DFT results

Calculations on MoO2F2* → MoOF2* + O* on Mo(110) precovered with 10.7 NH/nm² (surface cell area 1.12 nm²) with r²SCAN+rVV10//rev-vdW-DF2 (remark: the same calculation in rev-vdW-DF2 missed its lab check on clean surfaces' barriers; the barrier may be too high, as the path starts above the reactants' lowest state; the saddle has no imaginary mode on a rigid slab; the layer rearranges into a higher form than its reference, and a lower one may exist; the saddle is mainly another motion than the bond's breaking) yield an energy of the transition state relative to the gas-phase reactant of -2.38 eV.
Calculations on the reaction Al(N(CH3)2)3* → Al(N(CH3)2)2* + N(CH3)2* on Al-terminated θ-CuAl2(001) precovered with 2.2 dmap per nm² (1.83 nm² cell, dmap: 1-dimethylamino-2-propoxide) with optB88-vdW//rev-vdW-DF2 (remark: the same calculation in rev-vdW-DF2 missed its lab check on clean surfaces' barriers; the surface itself rearranges; the layer rearranges into a higher form than its reference, and a lower one may exist; any barrier to entering the layer is left out) yield an energy of the transition state relative to the gas-phase reactant of -0.45 eV.
Calculations on the dissociation of adsorbed SiHCl3 into adsorbed SiCl3 and H on the N-covered, Si-terminated Mo3Si(110) surface (11.8 N nm⁻²) (surface cell area 1.35 nm²) with RPBE//rev-vdW-DF2 (remark: the layer has a lower arrangement that the search missed; the surface itself rearranges; counts from the reactant's rearranged layer; may include a further rebuilding of the surface) yield an energy of the transition state relative to the gas-phase reactant of 0.82 eV.
Calculations on the surface reaction AlH(CH3)2(ads) → Al(CH3)2(ads) + H(ads) on Al/Ni-terminated NiAl(110) initially covered with CH3 at 7.5 per nm² (surface cell area 0.94 nm²) with rev-vdW-DF2 (remark: this method missed its lab check on clean surfaces' barriers; the layer has a lower arrangement that the search missed; counts from the reactant's rearranged layer; the top may be too high, as its layer is in a higher form than the reactant's) yield an energy of the transition state relative to the gas-phase reactant of -0.81 eV and an energy of the transition state less that on the clean surface, both relative to the gas of 0.91 eV.
Calculations on the conversion of surface-bound CH3CH2OH to surface-bound CH3CHOH and one H adatom on Rh(111) with acac preadsorbed at an areal density of 1.9 nm⁻² (1.57 nm² cell, acac: acetylacetonate) with rev-vdW-DF2 (remark: this method missed its lab check on clean surfaces' barriers; any barrier to entering the layer is left out) yield an energy of the transition state relative to the gas-phase reactant of -0.08 eV.
With RPBE//rev-vdW-DF2, we obtain for the reaction Ti(CH3)Cl3* → Ti(CH2)Cl3* + H* on Si-terminated C54-TiSi2(111) precovered with 5.9 I per nm² (1.36 nm² cell) (remark: the layer has a lower arrangement that the search missed; the surface itself rearranges) an energy of the transition state relative to the gas-phase reactant of 3.14 eV.
Calculations on the Si2Cl6* → 2SiCl3* step on Si-terminated TaSi2(10-12) + 15.7 F/nm² (surface cell area 1.53 nm²) with rev-vdW-DF2 (remark: this method missed its lab check on clean surfaces' barriers; the layer has a lower arrangement that the search missed; the barrier may be far too high, as the path may not begin at the reactant's lowest pose; the surface itself rearranges; counts from the reactant's rearranged layer; the top may be too high, as its layer is in a higher form than the reactant's; the search may have missed a lower arrangement of the layer; may include a further rebuilding of the surface; further bonds break past the saddle) yield an energy of the transition state relative to the gas-phase reactant of 3.78 eV and an energy of the transition state less that on the clean surface, both relative to the gas of 3.69 eV.
Calculations on the reaction Ru(hfac)2(CO)2* → Ru(hfac)2(CO)* + CO* on Ru(0001) precovered with 13.2 Al per nm² (1.59 nm² cell, hfac: hexafluoroacetylacetonate) with r²SCAN+rVV10//rev-vdW-DF2 (remark: the same calculation in rev-vdW-DF2 missed its lab check on clean surfaces' barriers; the surface itself rearranges; the search may have missed a lower arrangement of the layer) yield an energy of the transition state relative to the gas-phase reactant of -3.09 eV.
With rev-vdW-DF2, we obtain for the reaction H2O* → OH* + H* on Ir(211) precovered with 1.6 hfac per nm² (1.82 nm² cell, hfac: hexafluoroacetylacetonate) (remark: this method missed its lab check on clean surfaces' barriers; any barrier to entering the layer is left out) an energy of the transition state relative to the gas-phase reactant of -0.16 eV.
With optB88-vdW//rev-vdW-DF2, we obtain for the reaction Ru(acac)2(CO)2* → Ru(acac)(CO)2* + acac* on Al-terminated RuAl(100) precovered with 4.3 C2H5 per nm² (1.61 nm² cell, acac: acetylacetonate) (remark: the same calculation in rev-vdW-DF2 missed its lab check on clean surfaces' barriers; any barrier to entering the layer is left out; only an estimate, as no saddle converged) an energy of the transition state relative to the gas-phase reactant of -1.40 eV.
With r²SCAN+rVV10//rev-vdW-DF2, we obtain for the reaction AlCl3* → AlCl2* + Cl* on Al/Sc-terminated Al3Sc(111) precovered with 16.4 Al per nm² (1.16 nm² cell) (remark: the same calculation in rev-vdW-DF2 missed its lab check on clean surfaces' barriers; the surface itself rearranges; further bonds break past the saddle) an energy of the transition state relative to the gas-phase reactant of -1.19 eV and an energy of the transition state less that on the clean surface, both relative to the gas of 0.54 eV.
Calculations on the reaction Co(acac)2* → Co(CH3C(O)CHC(CH2)O)(acac)* + H* on Co/Si-terminated CoSi(100) precovered with 3.8 I per nm² (1.56 nm² cell, acac: acetylacetonate) with optB88-vdW//rev-vdW-DF2 (remark: the same calculation in rev-vdW-DF2 missed its lab check on clean surfaces' barriers; the barrier may be too high, as the path starts above the reactants' lowest state; the search may have missed a lower arrangement of the layer) yield an energy of the transition state relative to the gas-phase reactant of -0.87 eV and an energy of the transition state less that on the clean surface, both relative to the gas of 1.44 eV.